{"compound": "Pb4CGe3", "space_group": "Amm2, orthorhombic", "method": "r2SCAN+SOC", "volume [Å³ per atom]": 31.4}
{"compound": "3R-AlAgO2", "system": "+1% biaxial strain in the (0001) plane, other dimensions held", "method": "DFT (PBEsol)", "energy relative to the unstrained cell [meV/atom]": 2.262, "mean in-plane stress, positive in tension [GPa]": 3.727}